Calculated properties

compound & space group & method & remark & directional harmonic mean hole mass ⟨1/mh*⟩⁻¹ [m_0] \\
\hline
CaSc2HfO6 & P4/mmm & GGA-PBEsol & doubtful & 0.876 \\
Ba4CaO5 & I4/m & SCAN+rVV10 & - & 0.957 \\